Computed values

We ran r²SCAN+rVV10 on triclinic C₁₆H₂₁ClNRu in P1̄ and found that its Bader volume averaged over N sites is 10.6 Å^3, its Bader volume averaged over H sites is 6.4 Å^3, its Bader volume averaged over Ru sites is 14.6 Å^3, its Bader volume averaged over C sites is 9.8 Å^3 and its Bader volume averaged over Cl sites is 30.2 Å^3.